DFT results

When HfWGa4 (F-43m) is calculated with r²SCAN, the density of states N(E) averaged over approximately EF ± 0.2 eV is 0.637 states/eV per atom.
We ran r²SCAN+SOC on InB4Sb5 (Imm2) and found that its density of states N(E) averaged over approximately EF ± 0.2 eV is 0.071 states/eV per atom.
We ran SCAN on inverse Heusler Fe2CoSi (F-43m) and found that its density of states N(E) averaged over approximately EF ± 0.2 eV is 0.322 states/eV per atom, its average Fermi velocity is 4.837 10⁵ m/s, its spin polarisation near the Fermi level is 70.77 % and its largest local spin magnetic moment μ_spin is 2.778 μB.
When BaLaCuO4 (I4mm) is calculated with r²SCAN+D4, the density of states N(E) averaged over approximately EF ± 0.2 eV is 0.269 states/eV per atom.
When SrLaPt2Sb2 (P-3m1) is calculated with OFR2, the density of states N(E) averaged over approximately EF ± 0.2 eV is 0.389 states/eV per atom.
When Pb4Sb2O (I4/mmm) is calculated with HSE06, the density of states N(E) averaged over approximately EF ± 0.2 eV is 0.071 states/eV per atom.
When B2NP (R3m) (-0.75% biaxial strain in the (0001) plane) is calculated with PBEsol, the density of states N(E) averaged over approximately EF ± 0.2 eV is 0.036 states/eV per atom, the strain energy is 1.604 meV per atom and the mean biaxial stress (tension positive) is -3.871 GPa.
We ran HSE06 on Fe5Ga (C2/m) and found that its density of states N(E) averaged over approximately EF ± 0.2 eV is 0.349 states/eV per atom, its spin polarisation near the Fermi level is -35.69 % and its largest local spin magnetic moment μ_spin is 3.073 μB.
We ran r²SCAN on Hf2Mo2CN2 (Imm2) (on the lattice of Hf2Nb2CN2) and found that its density of states N(E) averaged over approximately EF ± 0.2 eV is 0.459 states/eV per atom.
When SrSe4 (Cmmm) is calculated with PBEsol, the density of states N(E) averaged over approximately EF ± 0.2 eV is 0.522 states/eV per atom.
When RhPt (Pm-3m) is calculated with MS-PBEl, the density of states N(E) averaged over approximately EF ± 0.2 eV is 1.415 states/eV per atom and the average Fermi velocity is 3.928 10⁵ m/s.
We ran r²SCAN+SOC on ZrVC (Cmmm) and found that its density of states N(E) averaged over approximately EF ± 0.2 eV is 0.622 states/eV per atom.
We ran HSE06 on Pt3In2Cu (P-3m1) and found that its density of states N(E) averaged over approximately EF ± 0.2 eV is 0.284 states/eV per atom.
We ran rMS-RPBEl on Ru3As2 (P-3m1) and found that its density of states N(E) averaged over approximately EF ± 0.2 eV is 0.638 states/eV per atom.
We ran HSE06 on ScHfN (P-6m2) and found that its density of states N(E) averaged over approximately EF ± 0.2 eV is 0.232 states/eV per atom.
We ran PBEsol+SOC on Mn2IrB2 (Cmmm) and found that its density of states N(E) averaged over approximately EF ± 0.2 eV is 0.810 states/eV per atom, its largest local spin magnetic moment μ_spin is 2.411 μB and its largest orbital moment magnitude on any atom is 0.040 μB.
When Ni5Al (Cmmm) is calculated with PBEsol, the density of states N(E) averaged over approximately EF ± 0.2 eV is 1.141 states/eV per atom, the spin polarisation near the Fermi level is -42.38 % and the largest local spin magnetic moment μ_spin is 0.285 μB.
We ran PBEsol on In3AlNAs3 (Pmm2) (at 2 GPa) and found that its density of states N(E) averaged over approximately EF ± 0.2 eV is 0.041 states/eV per atom.
We ran WC on Y3Rh2Ag (P4/mmm) (+0.75% biaxial strain in the (001) plane) (remark: doubtful) and found that its density of states N(E) averaged over approximately EF ± 0.2 eV is 0.721 states/eV per atom and its strain energy is 0.515 meV per atom.
When W3Mo (Cmmm) is calculated with r²SCAN+D3(BJ)-ATM, the density of states N(E) averaged over approximately EF ± 0.2 eV is 0.429 states/eV per atom.
When IrIn6 (P4/mmm) (+1.5% biaxial strain in the (110) plane) is calculated with r²SCAN+SOC (remark: doubtful), the density of states N(E) averaged over approximately EF ± 0.2 eV is 0.461 states/eV per atom.
We ran LDA on indium phosphide (P4/nmm) (remark: doubtful) and found that its density of states N(E) averaged over approximately EF ± 0.2 eV is 0.294 states/eV per atom and its average Fermi velocity is 3.916 10⁵ m/s.
We ran r²SCAN on Heusler TaNi2Ga (on the lattice of HfNi2Ga) and found that its density of states N(E) averaged over approximately EF ± 0.2 eV is 0.532 states/eV per atom, its average Fermi velocity is 3.931 10⁵ m/s and its largest local spin magnetic moment μ_spin is 0.000 μB.
We ran BLYP on B4N3As (P3m1) (+2.4% biaxial strain in the (0001) plane) and found that its density of states N(E) averaged over approximately EF ± 0.2 eV is 0.067 states/eV per atom, its strain energy is 13.63 meV per atom and its mean biaxial stress (tension positive) is 11.02 GPa.
When Sc3As2S (Immm) (at 5 GPa) is calculated with LDA, the density of states N(E) averaged over approximately EF ± 0.2 eV is 0.280 states/eV per atom.
We ran r²SCAN on Mo3Ag (Cmmm) and found that its density of states N(E) averaged over approximately EF ± 0.2 eV is 0.617 states/eV per atom, its average Fermi velocity is 6.065 10⁵ m/s, its shear modulus (VRH average) is 62.40 GPa, its modulus of elasticity (Hill average) is 170.4 GPa, its Voigt-Reuss-Hill Poisson ratio ν_VRH is 0.366 and its longitudinal acoustic velocity (polycrystalline average) is 5.365 km/s.
When Sr2AgZn (Fm-3m) is calculated with HSEsol, the density of states N(E) averaged over approximately EF ± 0.2 eV is 0.755 states/eV per atom and the average Fermi velocity is 5.812 10⁵ m/s.
We ran MS2 on Sr2Ir2GaGe (P4mm) and found that its density of states N(E) averaged over approximately EF ± 0.2 eV is 0.511 states/eV per atom.
When CsLiCdF6 (P312) is calculated with LDA, the density of states N(E) averaged over approximately EF ± 0.2 eV is 1.099 states/eV per atom.
We ran r²SCAN+D4 on CaGa3Al (I4mm) and found that its density of states N(E) averaged over approximately EF ± 0.2 eV is 0.171 states/eV per atom.
We ran PBEsol on TiFeMo (Imma) and found that its density of states N(E) averaged over approximately EF ± 0.2 eV is 1.048 states/eV per atom, its shear modulus (VRH average) is 67.62 GPa, its modulus of elasticity (Hill average) is 183.9 GPa, its Voigt-Reuss-Hill Poisson ratio ν_VRH is 0.360, its longitudinal acoustic velocity (polycrystalline average) is 6.283 km/s and its polycrystalline shear wave velocity is 2.938 km/s.
When MoP (P-6m2) (+1.5% shear strain between [11-20] and [1-100]) is calculated with PBEsol, the density of states N(E) averaged over approximately EF ± 0.2 eV is 0.388 states/eV per atom, the average Fermi velocity is 6.238 10⁵ m/s, the unscreened plasma energy averaged over polarisation directions is 5.559 eV, the ⟨ρλ⟩ (orientational average) is 10.95 10⁻¹⁶ Ω m², the strain energy is 1.167 meV per atom and the shear stress τ is 1.741 GPa.